According to LDA, a two-dimensional crystal of Mo2SeTe3 [#6] (2-layer-thick film) has a density of states within about 0.2 eV of the Fermi energy of 0.341 states/eV per atom.

At the PBEsol level, a (111)-oriented bcc indium metal surface (5.5 Å thick layer) (remark: doubtful) shows a density of states within about 0.2 eV of the Fermi energy of 0.553 states/eV per atom.

At the PBEsol level, a (010)-oriented PdNiGe2 surface [#26] (12.0 Å thick layer) shows a density of states within about 0.2 eV of the Fermi energy of 0.484 states/eV per atom.

According to PBEsol, ZrTiSi4 [#22] has a density of states within about 0.2 eV of the Fermi energy of 0.354 states/eV per atom.

At the LDA level, a (110)-oriented B2 IrAl surface (6.3 Å thick layer) shows a density of states within about 0.2 eV of the Fermi energy of 0.514 states/eV per atom.

At the PBE level, a (010)-oriented PtNiGeSi surface [#26] (18.0 Å thick layer) shows a density of states within about 0.2 eV of the Fermi energy of 0.410 states/eV per atom.

At the PBE level, a (001)-oriented orthorhombic manganese monophosphide surface (8.8 Å thick layer) shows a density of states within about 0.2 eV of the Fermi energy of 0.633 states/eV per atom, a spin polarization near the Fermi level of -37.83 % and a maximum local spin moment of 2.256 μB.

According to PBE, a (110)-oriented PtNiAl2 surface [#47] (8.5 Å thick layer) (remark: doubtful) has a density of states within about 0.2 eV of the Fermi energy of 0.504 states/eV per atom.